With r2SCAN+rVV10, we obtain for α-Ti3AlC2(0001) on L21 Co2MnAl(111) a work of separation per unit area of 4.64 J m⁻², a shortest film–substrate distance of 2.31 Å and a contact potential difference Φ(Ti3AlC2) − Φ(Co2MnAl) of 0.128 eV. Calculations on trigonal Nd2O2S(01-11) on cubic ZnSe(110), coincidence cell 2 with r2SCAN+rVV10 yield a work of separation per unit area of 0.459 J m⁻², a shortest film–substrate distance of 1.99 Å and an interface dipole of -1.11 eV. Calculations on P63/mmc Zr(10-10) on P63mc BeO(10-10) with r2SCAN+rVV10 (remark: this method failed a lab check: work of separation) yield a work of separation per unit area of 1.38 J m⁻². With r2SCAN+rVV10, we obtain for body-centered tetragonal In(101) on cubic Laves phase PrPt2(100), coincidence cell 2 a work of separation per unit area of 2.31 J m⁻², a shortest film–substrate distance of 2.68 Å and a contact potential difference Φ(In) − Φ(PrPt2) of -0.260 eV. With r2SCAN+rVV10, we obtain for Cmcm TiSi2(010) on P63/mmc MoTe2(0001) (remark: this method failed a lab check: work of separation) a work of separation per unit area of 1.01 J m⁻². With r2SCAN+rVV10, we obtain for L-Mg2NF(101) on tetragonal AgInS2(110) a work of separation per unit area of 1.23 J m⁻², a shortest film–substrate distance of 2.20 Å and an interface dipole of -2.40 eV. With r2SCAN+rVV10, we obtain for tetragonal ThOSe(001) on tetragonal BaTiO3(100) a work of separation per unit area of 0.677 J m⁻², a shortest film–substrate distance of 2.78 Å and an interface dipole of -0.856 eV. Calculations on tetragonal HfH2(112) on cubic Sc2O3(100) with r2SCAN+rVV10 (remark: this method failed a lab check: work of separation) yield a work of separation per unit area of 1.67 J m⁻². With r2SCAN+rVV10, we obtain for hexagonal CdSe(11-20) on rhombohedral MgCN2(11-20) a work of separation per unit area of 0.659 J m⁻², a shortest film–substrate distance of 2.35 Å and an interface dipole of 0.662 eV. Calculations on I4/mmm In(110) on Pnma PtGe(101) with r2SCAN+rVV10 yield a work of separation per unit area of 2.01 J m⁻², a shortest film–substrate distance of 2.64 Å and a contact potential difference Φ(In) − Φ(PtGe) of -0.846 eV. With r2SCAN+rVV10, we obtain for rhombohedral LiTaO3(11-20) on hexagonal LiO(11-20) a work of separation per unit area of 1.93 J m⁻², a shortest film–substrate distance of 1.87 Å and an interface dipole of 1.53 eV. With r2SCAN+rVV10, we obtain for trigonal CaMg2Sb2(0001) on rhombohedral Al2O3(0001) a work of separation per unit area of 2.20 J m⁻², a shortest film–substrate distance of 2.23 Å and an interface dipole of 1.14 eV. With r2SCAN+rVV10, we obtain for β-MoTe2(001) on β-Ba2TiO4(010) (remark: this method failed a lab check: work of separation) a work of separation per unit area of 0.285 J m⁻². With r2SCAN+rVV10, we obtain for tetragonal AlGaAs2(100) [zincblende (110)] on tetragonal CdSiAs2(110) a work of separation per unit area of 1.70 J m⁻², a shortest film–substrate distance of 2.40 Å and an interface dipole of 0.0279 eV. Calculations on TiSi2-type RuAl2(001) on orthorhombic LiC(112), coincidence cell 2 with r2SCAN+rVV10 yield a work of separation per unit area of 1.66 J m⁻², a shortest film–substrate distance of 1.98 Å and an interface dipole of 1.15 eV. Calculations on monoclinic MgV2O6(001) on tetragonal SnO2(100) with r2SCAN+rVV10 yield a work of separation per unit area of 1.20 J m⁻², a shortest film–substrate distance of 1.85 Å and an interface dipole of -0.932 eV. Calculations on rutile RuO2(101) on orthorhombic InGaN2(110) [wurtzite (10-10)] with r2SCAN+rVV10 (remark: this method failed a lab check: work of separation) yield a work of separation per unit area of 1.29 J m⁻². With r2SCAN+rVV10, we obtain for P21/m NbSe3(001) on I4/mmm In(001) a work of separation per unit area of 0.659 J m⁻² and a shortest film–substrate distance of 2.70 Å. Calculations on R-3m Bi(0001) on P63/mmc BN(0001) with r2SCAN+rVV10 (remark: this method failed a lab check: work of separation) yield a work of separation per unit area of 0.269 J m⁻². With r2SCAN+rVV10, we obtain for Fm-3m ZrO2(111) on Pnnm FeSe2(010) a work of separation per unit area of 0.551 J m⁻², a shortest film–substrate distance of 1.92 Å and an interface dipole of -0.776 eV. Calculations on face-centered cubic Ag(111) on cubic CdS(111)A, coincidence cell 3 with r2SCAN+rVV10 (remark: this method failed a lab check: work of separation) yield a work of separation per unit area of 0.894 J m⁻². With r2SCAN+rVV10, we obtain for orthorhombic Ag2SO4(001) on hexagonal ZnO(11-20) a work of separation per unit area of 0.907 J m⁻², a shortest film–substrate distance of 2.02 Å and an interface dipole of 0.387 eV. Calculations on tetragonal Sn(110) on cubic CoSi(110) with r2SCAN+rVV10 yield a work of separation per unit area of 1.86 J m⁻², a shortest film–substrate distance of 2.58 Å and a contact potential difference Φ(Sn) − Φ(CoSi) of -0.554 eV. Calculations on cubic InP(100) on L-Mg2NF(001) with r2SCAN+rVV10 yield a work of separation per unit area of 1.21 J m⁻², a shortest film–substrate distance of 2.23 Å and an interface dipole of 1.19 eV. Calculations on vacancy-ordered double perovskite Cs2ZrCl6(111) on tetragonal Cu2WS4(001), coincidence cell 2 with r2SCAN+rVV10 yield a work of separation per unit area of 0.191 J m⁻², a shortest film–substrate distance of 3.39 Å and an interface dipole of -0.138 eV. With r2SCAN+rVV10, we obtain for orthorhombic PtSi(100) on enargite Cu3AsS4(010) (remark: this method failed a lab check: work of separation) a work of separation per unit area of 1.87 J m⁻². Calculations on P4mm BaTiO3(110) on R-3c AlF3(10-14) with r2SCAN+rVV10 yield a work of separation per unit area of 1.37 J m⁻², a shortest film–substrate distance of 1.82 Å and an interface dipole of -3.04 eV. Calculations on cubic MnO(100) on rhombohedral CuFeO2(01-12) with r2SCAN+rVV10 yield a work of separation per unit area of 1.41 J m⁻², a shortest film–substrate distance of 1.99 Å and an interface dipole of -1.29 eV. With r2SCAN+rVV10, we obtain for orthorhombic Ca2Si(011) on orthorhombic InS(100) a work of separation per unit area of 1.42 J m⁻², a shortest film–substrate distance of 2.26 Å and an interface dipole of -2.82 eV. With r2SCAN+rVV10, we obtain for fcc Cu(111) on tetragonal InGaSb2(100) [zincblende (110)] (remark: this method failed a lab check: work of separation) a work of separation per unit area of 1.59 J m⁻². Calculations on hexagonal HfB2(10-11) on hexagonal WSe2(0001) with r2SCAN+rVV10 (remark: this method failed a lab check: work of separation) yield a work of separation per unit area of 0.792 J m⁻². With r2SCAN+rVV10, we obtain for tetragonal ZnGa2S4(100) on orthorhombic AlInN2(010) [wurtzite (10-10)] a work of separation per unit area of 0.912 J m⁻², a shortest film–substrate distance of 1.77 Å and an interface dipole of 1.58 eV.